Computed values

With HSE06 + Boltzmann transport with a constant relaxation time, we obtain for monoclinic Re2SbO6 (C2/c) (r²SCAN geometry, b < c < a setting) (remark: the same calculation in r2SCAN missed its lab check on Hall coefficients for a constant mean free path; so anisotropic that a polycrystal's value can lie far from the mean; numerically unsure, as it hardly conducts in one direction) an ordinary weak-field Hall coefficient at 295 K (negative if electron-like) (averaged over directions) of -4.76 ×10⁻¹⁰ m³/C.
Calculations on a Ga atom (neighbours O at 1.85, 1.85 and 1.95 Å; nearest metal Ga at 3.12 Å; 1.79 Å from the defect) with the most spin in its sphere at an O vacancy (charge +1; the missing O was bonded to 2 Ga and 1 Zn; nearest metals Ga at 1.8 Å, Zn at 2.4 Å, Ga at 3.0 Å, Ga at 3.1 Å and Ga at 3.2 Å) in amorphous gallium zinc oxide with an atomic Ga:Zn ratio of 2:1 with LAK on r2SCAN geometries (remark: a learned potential made the glass; this form is never the stable one in HSE06) yield a net s spin on the atom (in its PAW sphere) of 0.173 electrons, a net p spin on the atom (in its PAW sphere) of 0.128 electrons and a net d spin on the atom (in its PAW sphere) of -0.001 electrons.